Calculations on SiS2 (Pa-3) with r2SCAN+D3(BJ) yield a structural energy difference relative to the P6322 form of 194.4 meV/atom.